{"formula": "Cu5Ag3O4", "sg": "Cm", "xc": "LDA", "calculated largest eigenvalue gap in the neighborhood of the Fermi level [eV]": 0.339, "calculated HOMO-LUMO gap [eV]": 0.339}